Simulation summary

(111) face of TiN with a full O adlayer, one-third H-capped, occupying the positions of the missing next N layer, N atom (in NH3, which has no bond to the surface; bonded to 3 H; accepting an H bond from O) of reacted NH2 (turned into NH3 (with H from the slab, with no bond to the surface)), coverage 1.08 per nm² | r2SCAN ΔSCF on r2SCAN+rVV10 geometries (remark: not checked against measurements; an idealized termination; other products may be lower; a charge-transfer final state, so the main line may lie higher) | ΔBE(N 1s) vs. N bonded to 3 H in gas-phase NH3, after adding the work function Φ of the adsorbate-free surface -1.20 eV | screening contribution to the N 1s binding energy shift with respect to N bound to 3 H in gaseous NH3, with the work function of the adsorbate-free surface added -2.28 eV
H-covered (000-1) surface of AlN, reaction Al(CH3)3(g) + H* → Al(CH3)2* + CH4(g) (exchange with a surface group; the molecule's C atom bonds to the surface group's H atom, and the rest of the molecule stays on the surface) at a surface N atom, H on three top atoms in four, 1.00 nm² cell | RPBE//r2SCAN+rVV10 (remark: not checked against measurements) | adsorption energy before reaction (negative if bound) -0.94 eV | net reaction energy including product desorption, from separated reactants to separated products -0.97 eV | reaction energy from separated reactants to adsorbed products, before desorption -0.93 eV | energy of desorption of the gaseous product -0.05 eV